Computed values

compound	space group	functional	enthalpy of formation [eV atom⁻¹]
MoSeTe	P-6m2	LDA	-0.50